zinc phosphorus trisulfide in P-1; DFT-r2SCAN; calculated monolayer E_g,dir − E_g 0.40 eV; isolated-layer ionization energy IE (work function if metallic) 6.44 eV; vacuum level offset ΔE_vac between the two sides of an isolated layer 0.00 eV; calculated E_g(monolayer) − E_g(bulk) 0.10 eV; net magnetic moment per unit area of a freestanding monolayer 0 μB per nm²
thallium oxychloride in R-3m; r²SCAN+rVV10; calculated monolayer E_g,dir − E_g 0.08 eV; isolated-layer ionization energy IE (work function if metallic) 8.32 eV; vacuum level offset ΔE_vac between the two sides of an isolated layer 0.00 eV; calculated E_g(monolayer) − E_g(bulk) 0.38 eV; net magnetic moment per unit area of a freestanding monolayer 0 μB per nm²
Hf3N3SeCl in R3m; r²SCAN+rVV10; calculated monolayer E_g,dir − E_g 1.11 eV; isolated-layer ionization energy IE (work function if metallic) 6.05 eV; vacuum level offset ΔE_vac between the two sides of an isolated layer 0.00 eV; calculated E_g(monolayer) − E_g(bulk) 0.00 eV; net magnetic moment per unit area of a freestanding monolayer 0 μB per nm²
Al₂Bi₃Br₇I₂Te₃ in Cm; r²SCAN+D4; calculated monolayer E_g,dir − E_g 0.25 eV; isolated-layer ionization energy IE (work function if metallic) 6.16 eV; vacuum level offset ΔE_vac between the two sides of an isolated layer 3.04 eV; calculated E_g(monolayer) − E_g(bulk) -0.93 eV; net magnetic moment per unit area of a freestanding monolayer 0 μB per nm²